Computed values

| Crystal | Space group | System | Functional | Result |
|---|---|---|---|---|
| ZrTi₂Ga₄(110) surface | I4/mmm | Ga termination above 2 Ti | DFT-r2SCAN | electron work function 4.53 eV |
| monoclinic hafnium dioxide | - | complex formed by tin replacing hafnium and strontium replacing hafnium | PBE0 | metastable (−/2−) double acceptor level above the valence band 1.70 eV |